DFT results

* Na2AgScF6 [R3, No. 146]: r2SCAN shifted to the HSE06 gap direct absorption onset at α = 1 μm⁻¹ 6.16 eV, calculated E_onset − Eg 0.93 eV, direct absorption onset at α = 10 μm⁻¹ 6.91 eV, linear absorption coefficient (direct transitions, 589 nm) 0.00 per μm, ideal solar cell efficiency for a 0.5 μm thick absorber with direct absorption only 0.0 %
* Cs2NaTlAs2 [Ibam, No. 72]: r2SCAN+rVV10 splitting of the top two valence bands 0.11 eV